Computed values

| Crystal | System | Theory | Remark | out-of-plane IR intensity per cell [km/mol] |
|---|---|---|---|---|
| SiO2(101) (α-cristobalite, 4.9 single silanols/nm²) | band of the symmetric Ru-C stretch of C bonded to O and Ru (one mode per cell) at the reacting site after the step O-H* + RuCpEt(CO)2 → O-Ru(C5H5)(CO)2* + C2H6, 1.6 nm² cell | rev-vdW-DF2 | not checked against measurements; the product may have lower forms; less sure, as it couples to atoms that were held | 0.0 |
| (0001)-oriented β-Si3N4 with 6.0 NH2 and 6.0 NH surface species per nm² | band of the bend of NH bonded to Hf and Si (one mode per cell) at the reacting site after the step N-H* + N-Hf(NH2)3* → (N)2Hf(NH2)2* + NH3 (earlier: HfCl4 binds at N-H and loses Cl as HCl, then NH3 replaces the grafted group's Cl with NH2, releasing HCl (three times)), 1.5 nm² cell | rev-vdW-DF2 | not checked against measurements; the product may have lower forms | 25 |